Formula	Space group	Case	Theory	Remark	Result
orthorhombic NiSiZr	Imm2	niobium dopant on a zirconium site (NbZr) (site 1 of 2), 1 out of 8	TM	doubtful: it includes the strain energy of another functional's geometry	substitutional energy 0.56 eV
monoclinic Hg3Se4Te2Zn3	Cm	neutral zinc interstitial (Zn_i), 36-atom supercell, referenced to the pure elements	LAK	doubtful: it includes the strain energy of another functional's geometry	formation energy 0.53 eV
BaAg2Sb2	P4/nmm	(110) surface, 4.8 Å film	optB88-vdW	-	electronic density of states near the Fermi level (within about 0.2 eV) 0.473 states/eV per atom
monoclinic Co2Ir3NiW2	Pm	-	HSE06 hybrid DFT	-	calculated energy gap 0.00 eV
orthorhombic ordered PbSe0.75Te0.25	Cmmm	neutral lead interstitial (Pb_i), supercell size: 32 atoms	r2SCAN meta-GGA	-	maximum change in position of a host atom 1.393 Å
tetragonal Ge2La2Mg	P4/mbm	-	vdW-DF	-	electronic density of states near the Fermi level (within about 0.4 eV) 0.381 states/eV per atom
Pd2SeS3	Pc	sheet, 3 layers	HSE06 hybrid DFT	-	E_vac − E_CBM 4.47 eV
trigonal NbS (niobium(II) sulfide)	P3m1	silicon dopant on a niobium site (SiNb), 1 out of 18	r²SCAN+SOC	doubtful: it includes the strain energy of another functional's geometry	substitutional energy 3.18 eV
orthorhombic GdO3V(100) surface	-	slab thickness = 8.4 Å	HSE06 hybrid DFT	not the ground state; doubtful: it includes the strain energy of another functional's geometry	γ_surf 1.35 J/m2
tetragonal OScTi(110) surface	P4/nmm	slab thickness = 4.4 Å	DFT-LDA	-	electronic density of states near the Fermi level (within about 0.2 eV) 0.704 states/eV per atom
W3RuIr2	P4/mmm	(101) surface, 8.0 Å film	TM	doubtful: it includes the strain energy of another functional's geometry	γ_surf 3.83 J/m2
Sn4Ge4SSe7	Pm	neutral Sn vacancy (site 2 of 3), 32-atom cell	DFT-LDA	-	calculated HOMO-LUMO gap 0.154 eV
tetragonal SeSiU(100) surface	I4/mmm	slab thickness = 7.7 Å	DFT-LDA	-	magnetization M 0.58 μB per atom
orthorhombic GeIr6Zn5	Cmmm	-	GGA-PBEsol	-	calculated energy gap 0.00 eV
monoclinic ordered ZnSiP0.5SbAs0.5	C2	-	PET-MAD-S 1.6+D3(BJ) (machine-learned potential)	-	atomic volume 23.2 A^3/atom
orthorhombic Si8Ti7V	Pmmm	-	optB86b-vdW	-	electronic density of states near the Fermi level (within about 0.4 eV) 0.658 states/eV per atom
orthorhombic Cs2I3Rb(100) surface	Immm	slab thickness = 8.0 Å	HSE06 hybrid DFT	-	γ_surf 0.15 J/m2
Ca2MgCu3Sn4	C222	Ni substituting for Cu (8-fold site), 1 in 9	rMS-RPBEl	-	electronic density of states near the Fermi level (within about 0.4 eV) 0.370 states/eV per atom
cubic AgCr4Te8Zn	F-43m	-	GGA-PBEsol	-	electronic density of states near the Fermi level (within about 0.4 eV) 0.291 states/eV per atom; spin polarization P close to the Fermi level 44.53 %; largest local spin magnetic moment μ_spin 2.989 μB
monoclinic Cu2Ni3Pt2Rh	C2/m	-	DFT-LDA	doubtful: it includes the strain energy of another functional's geometry	ΔE_mix vs. I4/mmm RhPt2Cu5 and I4/mmm RhPt2Ni5 -16.88 meV atom⁻¹
tetragonal Cu4Y(001) surface	I4/mmm	slab thickness = 4.4 Å	r2SCAN meta-GGA	-	γ_surf 1.22 J/m2
tetragonal Br5ClCs2Ta	I4mm	bismuth dopant on a tantalum site (BiTa), 1 out of 4	r2SCAN meta-GGA	-	a 7.724 Å; unit-cell parameter c 10.85 Å; ⟨d⟩ from the doped site to its 6 NNs 2.840 Å; volumetric strain based on volume per atom 3.060 %
monoclinic AgLaSe3Sr(100) surface	P21/m	slab thickness = 15.3 Å	PBEsol+D3(BJ)	-	E_vac − E_CBM 4.02 eV
monoclinic GeO8Si2Zn2	C2/m	-	r²SCAN+D3(BJ)	doubtful: it includes the strain energy of another functional's geometry	ΔHf -2.19 eV per atom